crystal	case	method	remark	O K-edge onset energy (σ = 0.25 Mb) [eV]	O K-edge XAS intensity-weighted average energy (IWAE, 528–548 eV) [eV]	oxygen K-edge absorption peak energy (1st of 2 peaks) [eV]	photon energy of O K-edge absorption peak 2 of 2 [eV]
InGaZnO₄ (amorphous, quench rate = 270 K/ps)	O atom (of a hydroxyl; neighbours Zn at 2.04 Å (which has 6 O), Zn at 2.06 Å (4 O), In at 2.24 Å (6 O); H at 0.975 Å; 0.98 Å from the defect) at interstitial H (charge +1; as a hydroxyl; nearest metals Zn at 2.4 Å, Zn at 2.5 Å, Ga at 2.6 Å, In at 2.8 Å and Zn at 2.8 Å), spectral broadening 1 eV, measured ZnO peak used as the energy calibration standard	LAK with a full core hole on r²SCAN geometries	such values missed their lab check; a learned potential made the glass; includes a lasting rearrangement of the glass	534.01	539.28	536.2	538.1